{"formula": "LaPtGe2", "sg": "Cmcm", "xc": "r²SCAN", "theoretical density [g/cm3]": 9.39, "decomposition energy (negative if stable) [meV atom⁻¹]": -27, "cohesive energy of the solid [eV per atom]": 5.35, "DOS at the Fermi level [per eV per atom]": 0.33}